First-principles data

When the reaction Ru(CH3)Cp(CO)2(g) + (CH3)3CNH2(g) → Ru(s) + 9/2 C2H4(g) + HCN(g) + 2 CO(g) is calculated with CCSD(T) with measured sublimation enthalpies, the ΔH_rxn(298 K) is 4.83 eV.

When the reaction Ir(acac)3(g) + 9 HCOOH(g) → Ir(s) + 24 CO(g) + 39/2 H2(g) (acac: acetylacetonate) is calculated with ωB97M-V with measured sublimation enthalpies (remark: this method missed its lab check), the ΔH_rxn(298 K) is 20.17 eV.

We ran CCSD(T) with measured sublimation enthalpies on solid molybdenum formation via MoF5(g) + 5/2 H2O(g) → Mo(s) + 5/4 O2(g) + 5 HF(g) and found that its ΔH_rxn(298 K) is 5.26 eV.

We ran ωB97M-V with measured sublimation enthalpies on the reaction Rh(C2H4)2Cp(g) + 10 O2(g) → Rh(s) + 9 CO2(g) + 9/2 H2(g) + 2 H2O(g) (remark: this method missed its lab check) and found that its ΔH_rxn(298 K) is -43.34 eV.

When the reaction 3 MoO2Br2(g) + 4 SiHCl3(g) + 4 H2(g) → MoSi2(s) + 2 MoOBr3(g) + 2 SiCl4(g) + 4 HCl(g) + 4 H2O(g) is calculated with ωB97M-V with measured sublimation enthalpies and rev-vdW-DF2's formation energy of the solid (remark: this method missed its lab check), the ΔH_rxn(298 K) is -0.31 eV.